DFT results

Crystal; Symmetry; System; Functional; Remark; Result
cubic BAs; F-43m; As on B's site next to interstitial H, in its lowest form at each charge; HSE06; not checked against measurements; "relaxation volume at charge +1, Fermi level at the top of the valence band 20.4 Å³; Ω_rel for q = +1 with EF at the conduction-band minimum 19.4 Å³; dΔE_f/dε for (001) in-plane biaxial strain (positive in tension), q = +1, εF = 0 at the VBM -283 meV/%; strain sensitivity of the defect formation energy under [110] uniaxial tensile stress, signed minimum over orientations (q = +1, Fermi level at VBM) -154 meV/%; maximum strain derivative of the defect formation energy over orientations, uniaxial tension along [110], charge state +1, Fermi level at the VBM -123 meV/%"
3C-SiC; -; argon at an interstitial site (Ar_{i}), in the lowest form on its migration path; r²SCAN; not checked against measurements; V_rel (q = 0) 19.4 Å³
Si2N2O; Cmc21; oxygen antisite on the nitrogen site adjacent to a vacant silicon site (O_{N}–Va_{Si}), in its lowest form at each charge; r²SCAN; not checked against measurements; "relaxation volume at charge -1, Fermi level at the top of the valence band -8.7 Å³; Ω_rel for q = -1 with EF at the conduction-band minimum -19.4 Å³; dΔE_f/dε for (001) in-plane biaxial strain (positive in tension), q = -1, εF = 0 at the VBM -4 meV/%; strain derivative of the defect formation energy under uniaxial tension along [100], charge state -1, Fermi level at the VBM -39 meV/%"
fluorite-type CoSi2; Fm-3m; Pd on Co's site next to a vacancy of Co, in the lowest form on its migration path; RPBE; not checked against measurements; Ω_rel 3.1 Å³
TiSi2; Fddd; off-center O_Ti, with a the shortest axis and c the longest; r²SCAN; -; "relaxation volume in a 192-site supercell 2.0 Å³; nearest defect atom–Si distance 1.72 angstrom; Δr(O), displacement of the defect atom from the site centre 1.46 angstrom; Bader net charge of the oxygen atom forming the defect -1.68 e"
zinc-blende Si0.5Ge0.5; -; silicon-site zinc (Zn_{Si}), an ordered alloy, in its lowest form at each charge; HSE06; not checked against measurements; "V_rel (q = 0) 4.2 Å³; slope of the defect formation energy versus biaxial strain in the (001) plane (tensile positive) for charge state 0 -29 meV/%; dE_f/dε for uniaxial stress ∥ [110] (ε > 0 in tension, q = 0, min. over orientations) -40 meV/%; dE_f/dε for uniaxial stress ∥ [110] (ε > 0 in tension, q = 0, max. over orientations) 13 meV/%"
CaF2-type NiSi2; -; nickel antisite on the silicon site (Ni_{Si}); r²SCAN; not checked against measurements; "Ω_rel -7.5 Å³; dE_f/dε for biaxial strain in the (001) plane, tension positive 47 meV/%; strain derivative of the defect formation energy under uniaxial tension along [100] 14 meV/%"
anatase TiO2; I41/amd; hydrogen at an interstitial site (H_{i}), in the lowest form on its migration path; HSE06; "a rival form or path lies close; not checked against measurements"; "relaxation volume at charge +1, Fermi level at the top of the valence band 2.8 Å³; Ω_rel for q = +1 with EF at the conduction-band minimum 2.6 Å³"
wurtzite AlN; P63mc; aluminum-site sodium (Na_{Al}), in its lowest form at each charge; DD-r2SCAN; not checked against measurements; "relaxation volume at charge -2, Fermi level at the top of the valence band 10.1 Å³; Ω_rel for q = -2 with EF at the conduction-band minimum -3.9 Å³; dΔE_f/dε for (001) in-plane biaxial strain (positive in tension), q = -2, εF = 0 at the VBM -463 meV/%; strain derivative of the defect formation energy under uniaxial tension along [100], charge state -2, Fermi level at the VBM -165 meV/%"
InGaZnO4; P2/m; oxygen–zinc divacancy (Va_{O}–Va_{Zn}), with its cations ordered, in its lowest form at each charge; HSE06; not checked against measurements; "relaxation volume at charge +2, Fermi level at the top of the valence band 3.4 Å³; Ω_rel for q = +2 with EF at the conduction-band minimum 10.8 Å³; dΔE_f/dε for (001) in-plane biaxial strain (positive in tension), q = +2, εF = 0 at the VBM -49 meV/%; strain derivative of the defect formation energy under uniaxial tension along [100], charge state +2, Fermi level at the VBM -86 meV/%"
hexagonal La2O3; -; lanthanum-site vanadium, in its lowest form at each charge; DD-r2SCAN; not checked against measurements; "relaxation volume at charge +2, Fermi level at the top of the valence band 4.5 Å³; Ω_rel for q = +2 with EF at the conduction-band minimum 5.4 Å³; dΔE_f/dε for (001) in-plane biaxial strain (positive in tension), q = +2, εF = 0 at the VBM 207 meV/%; strain derivative of the defect formation energy under uniaxial tension along [100], charge state +2, Fermi level at the VBM 40 meV/%"
beta-Ga2O3; -; iron at an interstitial site (Fe_{i}), in the lowest form on its migration path; r²SCAN; "a rival form or path lies close; not checked against measurements"; "relaxation volume at charge +3, Fermi level at the top of the valence band 16.4 Å³; Ω_rel for q = +3 with EF at the conduction-band minimum 38.0 Å³"
beta-Si3N4; P63/m; silicon-site gold (Au_{Si}), in its lowest form at each charge; r²SCAN; "the spin is unsure; not checked against measurements"; "relaxation volume at charge -1, Fermi level at the top of the valence band 11.2 Å³; Ω_rel for q = -1 with EF at the conduction-band minimum 8.9 Å³; dΔE_f/dε for (001) in-plane biaxial strain (positive in tension), q = -1, εF = 0 at the VBM -273 meV/%; strain sensitivity of the defect formation energy under [100] uniaxial tensile stress, signed minimum over orientations (q = -1, Fermi level at VBM) -166 meV/%; maximum strain derivative of the defect formation energy over orientations, uniaxial tension along [100], charge state -1, Fermi level at the VBM -3 meV/%"
diamond cubic Si; -; magnesium at an interstitial site (Mg_{i}), in its lowest form at each charge; r²SCAN; -; V_rel (q = 0) 10.1 Å³
Nb; Im-3m; substitutional calcium (Ca_{Nb}); r²SCAN; -; "relaxation volume in a 216-site supercell 10.1 Å³; nearest defect atom–Nb distance 3.01 angstrom; Bader net charge of the calcium atom forming the defect 1.10 e"
HfO2; Pca21; Lu on Hf's site, in its lowest form at each charge; r²SCAN; not checked against measurements; "relaxation volume at charge -1, Fermi level at the top of the valence band 5.2 Å³; Ω_rel for q = -1 with EF at the conduction-band minimum 3.5 Å³; dΔE_f/dε for (001) in-plane biaxial strain (positive in tension), q = -1, εF = 0 at the VBM -91 meV/%; strain derivative of the defect formation energy under uniaxial tension along [100], charge state -1, Fermi level at the VBM -6 meV/%"
CuAl2; I4/mcm; aluminum-site palladium (Pd_{Al}); r²SCAN; -; "relaxation volume in a 192-site supercell -2.6 Å³; nearest defect atom–Al distance 2.52 angstrom; Δr(Pd), displacement of the defect atom from the site centre 0.19 angstrom; Bader net charge of the palladium atom forming the defect -1.16 e"
monoclinic ZrO2; -; oxygen-site tellurium (Te_{O}), in its lowest form at each charge; DD-r2SCAN; not checked against measurements; "relaxation volume at charge +2, Fermi level at the top of the valence band 19.7 Å³; Ω_rel for q = +2 with EF at the conduction-band minimum 20.3 Å³; dΔE_f/dε for (001) in-plane biaxial strain (positive in tension), q = +2, εF = 0 at the VBM -295 meV/%; strain derivative of the defect formation energy under uniaxial tension along [100], charge state +2, Fermi level at the VBM -136 meV/%"
Ni; Fm-3m; oxygen at an interstitial site (O_{i}), ferromagnetic, most stable site, O next to 6 Ni; RPBE; rough, from a coarse k-mesh; Ω_rel 10.5 Å³
zinc-blende InP; F-43m; ruthenium at an interstitial site (Ru_{i}), in the lowest form on its migration path; PBEsol; "a rival form or path lies close; the same calculation in r2SCAN missed its lab check"; V_rel (q = 0) 11.1 Å³
ZrSi2; Cmcm; off-center Ni_Zr; r²SCAN; -; "relaxation volume in a 216-site supercell -4.2 Å³; nearest defect atom–Si distance 2.17 angstrom; Δr(Ni), displacement of the defect atom from the site centre 0.90 angstrom; Bader net charge of the nickel atom forming the defect -0.52 e"
bixbyite In2O3; -; indium-site technetium (Tc_{In}), in its lowest form at each charge; r²SCAN; not checked against measurements; "relaxation volume at charge +2, Fermi level at the top of the valence band -3.3 Å³; Ω_rel for q = +2 with EF at the conduction-band minimum 7.5 Å³"
zinc-blende AlAs; -; vacant arsenic site adjacent to hydrogen at an interstitial site (Va_{As}–H_{i}), in its lowest form at each charge; r²SCAN; not checked against measurements; "relaxation volume at charge +2, Fermi level at the top of the valence band 7.9 Å³; Ω_rel for q = +2 with EF at the conduction-band minimum 1.6 Å³; dΔE_f/dε for (001) in-plane biaxial strain (positive in tension), q = +2, εF = 0 at the VBM -39 meV/%; strain sensitivity of the defect formation energy under [110] uniaxial tensile stress, signed minimum over orientations (q = +2, Fermi level at VBM) -25 meV/%; maximum strain derivative of the defect formation energy over orientations, uniaxial tension along [110], charge state +2, Fermi level at the VBM -14 meV/%"
α-quartz SiO2; P3221; interstitial C, in its lowest form at each charge; HSE06; not checked against measurements; "V_rel (q = 0) 19.4 Å³; slope of the defect formation energy versus biaxial strain in the (001) plane (tensile positive) for charge state 0 -74 meV/%; dE_f/dε for uniaxial stress ∥ [100] (ε > 0 in tension, q = 0, min. over orientations) -62 meV/%; dE_f/dε for uniaxial stress ∥ [100] (ε > 0 in tension, q = 0, max. over orientations) -17 meV/%"